DFT results

r2SCAN on HSE06 geometries predicts that a complex of Mg substituting for Ga and Mg substituting for Ga in alpha-GaN (charge -1, spin 1/2, about Cs symmetry, nucleus: Ga with 4 N at 1.93 to 1.96 Å, 4.96 Å from the atom with the most spin, mean of 2 alike) (remark: the isotropic part lacks core polarization; in a test radical the isotropic part was over 25% off the all-electron value) has a ⁶⁹Ga isotropic hyperfine coupling of -13.2 MHz and a ⁶⁹Ga anisotropic hyperfine parameter b (A∥ = a + 2b) of 1.76 MHz.